tetragonal ordered MgCuAs$_{0.25}$P$_{0.75}$ (#107)
functional: HSE06 hybrid DFT
volume: 15.5 A^3/atom

tetragonal Al1 Ni2 Rh1 (#123)
functional: r2SCAN meta-GGA
volume: 12.0 A^3/atom

trigonal Br6 Ga1 Ge1 Rb1 (#149)
functional: DFT (PBEsol)
volume: 34.8 A^3/atom

monoclinic ordered SrLaAgSe$_{0.5}$S$_{2.5}$ (#8)
functional: PET-OMAD-S (machine-learned potential)
volume: 24.8 A^3/atom

trigonal Ag1 Cl6 Cs2 Rh1 (#164)
functional: vdW-DF3-opt2
volume: 27.5 A^3/atom

trigonal C2 Si1 Ti1 (#156), under 3 GPa
functional: DFT (PBEsol)
volume: 11.3 A^3/atom

Ta2Se3 (P21/m), +2.4% biaxial strain in the (100) plane
functional: HSE06 hybrid DFT
volume: 20.7 A^3/atom

monoclinic Cu4 Pb1 S6 Sn1 (#8)
functional: DFT (PBEsol)
volume: 20.1 A^3/atom